Calculated properties

r²SCAN+rVV10 gives a gain peak (mostly the umbrella of CH3 bonded to C; the lower in wavenumber of 2 such) in the infrared difference spectrum (after less before, reacting groups only, field normal to the surface, 20 cm-1 line width) of the step O-HfCl3* + tBuOH → O-HfCl2(OtBu)* + HCl (earlier: HfCl4 binds at O-H and loses Cl as HCl) on α-cristobalite SiO2(101) with 4.9 single silanols per nm² (1.6 nm² cell) (remark: such values missed their lab check in r2SCAN+rVV10; the product may have lower forms) an ω_harm of 1382 cm-1.